Simulation summary

formula, system, method, remark, mean Bader charge on the bonded Si neighbors before the kick [e]
Si0.5Ge0.5(100)-(2 × 1) with singly H-capped dimer atoms and 4.9 × 10¹⁴ cm⁻² of H replaced by F, "recoil ejection of F from the surface, PKA: outermost F with 1 F–Si bond to the surface, direction: outward normal, cell: 1.22 nm², temperature: 0 K", r2SCAN, Bader's method divides the host's own bonds unreliably, 2.49